Computed values

compound	method	remark	migration barrier of the pair of substitutional Ar and a vacancy on Rh sites (along [1-10]) [eV]	migration barrier of the pair of substitutional Ar and a vacancy on Rh sites (along [33-2]) [eV]
Ar diffusion along the Σ11 (113)[1-10] symmetric tilt grain boundary in fcc Rh	DFT-r2SCAN	this method missed its lab check	2.48	2.97